* (1 0 0)-oriented tetragonal YPd₂Sb₂ surface (#129), 4.5 Å film: r²SCAN+rVV10 (remark: doubtful: it includes the strain energy of another functional's geometry) surface energy γ 0.8 J/m^2
* orthorhombic Li₃AgAuF₅ (#44): DFT (PBEsol) formation enthalpy -2.0 eV atom⁻¹
* rhombohedral Th₃Au₄ (#148), neutral native Au interstitial, 28-atom cell: DFT (r2SCAN) density of states N(E) averaged over approximately EF ± 0.4 eV 0.765 states/eV per atom
* Hf8C5 (R-3m), Zr substituting for Hf (3-fold site), 1 in 16: DFT (PBE) substitutional energy 0.0 eV